Compound & Space group & System & Method & Remark & Result \\
\hline
gaseous P(iPr)3 & - & name: triisopropylphosphine & r²SCAN-D4//ωB97X-D3(BJ) & not checked against measurements & adiabatic ionization energy (AIE) 6.99 eV \\
hydroxylated MgO(111) substrate with 13.1 × 10¹⁴ bridging OH groups/cm² & - & O atom (in C5H7O2, which has no bond to the surface; bonded to C; accepting 2 H bonds from O; one of 2 alike) of reacted acetylacetone (enol) (split into C5H7O2 (with no bond to the surface) and H (on O)), 1.09 nm⁻² coverage & PBEsol ΔSCF on r²SCAN+rVV10 geometries & other products may be lower & O 1s core-level binding energy (CLBE, from the surface's pre-adsorption vacuum level, aligned to one measured peak) 534.57 eV; ΔBE(O 1s) vs. the substrate peak 2.21 eV \\
glassy Ga$_2$O$_3$ & - & O atom (bonded to 3 Ga at 1.82 to 1.95 Å) (the higher in coupling of 2 such), quenched, defect-free, sample ID 8 & HSE06 on r²SCAN geometries & such values missed their lab check; a learned potential made the glass & ¹⁷O QCC (C_Q) 5.73 MHz \\
bare NiAl(110) surface & - & surface Ni atom (bonded to 6 Al and 4 Ni, and to W of the adsorbate; 0.2 Å below the adsorbate-free surface's top heavy atom) beside intact adsorbed WOCl4, 1.08 nm⁻² coverage & PBEsol ΔSCF on r²SCAN+rVV10 geometries & its lab check passed, but had no case like this; partly dissociated, with a bond stretched by over 18% & Ni 2p3/2 BE (vs. E$_F$, one-point calibration to experiment) 853.01 eV; ΔBE(Ni 2p3/2) vs. the substrate peak 0.14 eV \\
cubic diamond (carbon) & - & O$_{C}$–Sn$_{C}$ complex, ground-state configuration in each charge state & DD-r²SCAN & - & relaxation volume ΔV$_{rel}$ of the -1 charge state, Fermi energy at the valence band edge 19.4 Å^3; V$_{rel}$ (q = -1, E$_F$ = CBM) 18.5 Å^3; minimum dE_f/dε over defect orientations for biaxial tensile strain in the (001) plane, q = -1, E$_F$ at the VBM -1095 meV/%; biaxial strain coefficient of the defect formation energy ((001) plane, tensile positive), highest value over all orientations, charge state -1, Fermi energy at the valence-band edge -872 meV/%; rate of change of the formation energy with uniaxial-stress tensile strain along [110], q = -1, Fermi energy at the valence band edge, lowest value over orientations -722 meV/%; formation energy change per unit tensile strain under [110] uniaxial stress, highest value over orientations, q = -1, E$_F$ at the valence band maximum -192 meV/% \\
added Pd atom in a-Ta$_{50}$C$_{25}$N$_{25}$ & - & seeded in the largest open-volume sites and relaxed, site-averaged & PBEsol on r²SCAN geometries & not checked against measurements; a learned potential made the glass; the glass settled further at some sites & E$_{sol}$ (ref. bulk Pd) 0.17 eV \\
V_O near the SiO$_2$/4H-SiC interface, polar (0001) and (000-1) faces & - & 5.2 Å into the amorphous SiO2 from interface 1, the Si face, (0001), of 4H-SiC against SiO2, total charge 0, reaction: Si-Si + NH3 → Si-NH2 + H-Si & r²SCAN+rVV10 & one path at one site in one model; an end point may not be fully relaxed; more than one step, with one saddle converged; not checked against measurements & reverse barrier 2.30 eV \\
amorphous 5:1:3 indium-gallium-zinc oxide & - & O atom (bonded to 2 In, 1 Ga and 1 Zn at 1.88 to 2.26 Å), quenched, defect-free, sample ID 5 & HSE06 on r²SCAN geometries & such values missed their lab check; a learned potential made the glass & ¹⁷O QCC (C_Q) 3.55 MHz \\
amorphous 2:1:3 indium-gallium-zinc oxide & - & O atom (of a hydroxyl; neighbours Zn at 1.93 Å (which has 5 O), In at 2.10 Å (6 O); H at 0.973 Å; 0.97 Å from the defect) at interstitial H (charge +1; as a hydroxyl; nearest metals Zn at 2.6 Å, Ga at 2.8 Å, In at 2.8 Å, In at 2.8 Å and Ga at 2.9 Å), 1 eV smearing, energy calibration from the experimental ZnO peak position & r²SCAN with half a core hole & such values missed their lab check; a learned potential made the glass; includes a lasting rearrangement of the glass & oxygen K-edge XAS onset (0.25 Mb cross-section threshold) 533.46 eV; normalized first moment of the O K-edge XAS spectrum over 528–548 eV 540.22 eV; O K-edge XAS peak position (1st of 2 peaks) 534.4 eV; position of the 2nd of 2 oxygen K-edge absorption peaks 539.2 eV \\
bare W(110) & - & C atom (in C5H5; bonded to H and 2 C, and to W of the surface; C-C 1.47 to 1.49 Å, C-surface W 2.13 Å; one of 2 alike) of the adsorbed product of the step CoCp2 → Co(C5H5)* + C5H5*, coverage 0.88 per nm² & r²SCAN+rVV10 & the product may have lower forms & bond length d(C-H) 1.08 Å; height above the topmost non-hydrogen atom of the adsorbate-free surface 2.2 Å \\
cubic boron arsenide & F$\bar{4}$3m, cubic & H$_{i}$ defect, total magnetic moment 0 μB for q = +1 and 1 μB for q = 0 & HISS & from an extrapolated curve; such barriers missed their lab check, and real ones can be far lower & classical activation energy for electron capture at charge +1, from the CC diagram 0.63 eV \\
wurtzite AlN & P63mc & Ca on Al's site next to Mg on Al's site, charge +1, spin 3/2, about Cs symmetry, nucleus: Al with 4 N at 1.85 to 1.95 Å, 4.08 Å from the atom with the most spin, mean of 2 alike & HSE06 & a state with opposed spins is lower; the ground state is unsure; the isotropic part lacks core polarization & smallest-magnitude principal value of the ²⁷Al hyperfine tensor -6.58 MHz; aluminum-27 A-tensor principal value ranked second by magnitude -7.51 MHz; largest-magnitude principal value of the ²⁷Al hyperfine tensor -7.52 MHz \\